With HISS, we obtain for near-interface Ti_Zn in an a-Al2O3/a-InGaZn4O7 stack (at a depth of 2.3 Å in amorphous InGaZn4O7 from interface 1) (remark: one site in one model; shallow levels aren't counted) a stable charge state across the a-InGaZn4O7 band gap of 2 e. With HISS, we obtain for an O vacancy with added H and F near the interface of amorphous HfO2 on amorphous InGaZn4O7 (at a depth of 0.6 Å in amorphous InGaZn4O7 from interface 1) (remark: one site in one model; shallow levels aren't counted) a stable charge state across the a-InGaZn4O7 band gap of 2 e.